formula  system  method  remark  result
the gas-phase silylation Cu(dmap)2 + SiH2Cl2 → Cu(SiHCl2)(dmap) + Hdmap  Hdmap: 1-dimethylamino-2-propanol, dmap: 1-dimethylamino-2-propoxide  ωB97X-D3(BJ)  -  transition-state entropy at 298 K and 1 bar (relative to the separated reactants, doublet path, step 2 of 2) -189.0 J/(mol K); zero-point contribution to the transition-state enthalpy (relative to the separated reactants, doublet path, step 2 of 2) 11.0 kJ/mol
vapor-phase conversion of ZrF4 and SiCl4 into ZrClF3 and SiCl3F by exchange of ligands  -  ωB97X-D3(BJ)  -  ΔS‡ for the singlet path at 298 K and a pressure of 1 bar, referenced to separated reactants -163.8 J/(mol K); zero-point vibrational energy contribution to the TS enthalpy relative to the separated reactants, singlet path 3.8 kJ/mol
gas-phase protolysis Co(EtCp)2 + HCl → Co(EtCp)Cl + EtCpH  EtCpH: 1-ethylcyclopentadiene  ωB97X-D3(BJ)  -  transition-state entropy at 298 K and 1 bar (relative to the separated reactants, doublet path, step 2 of 2) -153.8 J/(mol K); zero-point contribution to the transition-state enthalpy (relative to the separated reactants, doublet path, step 2 of 2) 15.9 kJ/mol
vapor-phase conversion of RhCl3 and SiH2Cl2 into RhHCl2 and SiHCl3 by exchange of ligands  -  ωB97X-D3(BJ)  a ground state's spin is unsure  transition-state entropy at 298 K and 1 bar (relative to the separated reactants, triplet path) -164.4 J/(mol K); zero-point contribution to the transition-state enthalpy (relative to the separated reactants, triplet path) 1.2 kJ/mol
the gas-phase protolysis Ti(N(CH3)2)2Cl2 + N2H4 → Ti(N(CH3)2)2(NH2NH)Cl + HCl  -  ωB97X-D3(BJ)  -  entropy of the singlet transition state for step 1 of 2 relative to the separated reactants at 298 K and 1 bar -195.6 J/(mol K); zero-point energy contribution to the transition-state enthalpy relative to the separated reactants (singlet pathway, step 1 of 2) 5.6 kJ/mol
the gas-phase insertion RhCl3 + SiHCl → Rh(SiHCl2)Cl2  -  ωB97X-D3(BJ)  a ground state's spin is unsure  entropy of the singlet transition state for step 2 of 2 relative to the separated reactants at 298 K and 1 bar -180.8 J/(mol K); zero-point energy contribution to the transition-state enthalpy relative to the separated reactants (singlet pathway, step 2 of 2) 11.6 kJ/mol